Computed values

## Mg3SnN (Pm-3m)
r2SCAN results
E_form: -0.5 eV atom⁻¹

## Fe5Sb2Te2 (P4_2/m, no. 84)
r2SCAN results
E_form: 0.0 eV atom⁻¹

## Ni5BaGe3 (Cmcm, no. 63)
r2SCAN results
E_form: -0.4 eV atom⁻¹

## PtGeSe4 (P2/m, no. 10)
r2SCAN+D4 results
E_form: -0.4 eV atom⁻¹

## Ta3Zn2Tl3O14 (R-3m, no. 166)
r2SCAN+rVV10 results
E_form: -2.0 eV atom⁻¹

## Cu2FeMn4V5 (Pmma, no. 51)
r2SCAN results
E_form: -0.1 eV atom⁻¹

## TlFe(CO3)(SeO3) (R3)
r2SCAN+U+rVV10 results
E_form: -1.3 eV atom⁻¹

## Hf2SbN2 (Fddd, no. 70)
r2SCAN results
E_form: -1.4 eV atom⁻¹

## RhIn7Ca4O16 (Pm, no. 6)
r2SCAN results
E_form: -2.2 eV atom⁻¹

## aluminum nitride (AlN) (F-43m, no. 216)
HSE06 results
E_form: -1.5 eV atom⁻¹
lab value: AlN (P63mc): formation enthalpy -318 kJ/mol (298.15 K)

## gallium germanium telluride (GaGeTe) (P6_3mc, no. 186)
r2SCAN+D4 results
E_form: -0.3 eV atom⁻¹

## Ga16Y7Sb (Cm, no. 8)
r2SCAN results
E_form: -0.6 eV atom⁻¹